formula & space group & functional & remark & result \\
\hline
triclinic MnGeO & P1, triclinic & r2SCAN meta-GGA & has imaginary modes & most imaginary phonon frequency -42 cm^-1; maximum phonon frequency 509 cm^-1 \\
monoclinic ordered CaSn0.5Ge0.5Se2 & P2/m, monoclinic & r²SCAN+rVV10 & has imaginary modes & most imaginary phonon frequency -60 cm^-1; maximum phonon frequency 254 cm^-1; maximum ωLO(Γ) 254 cm^-1 \\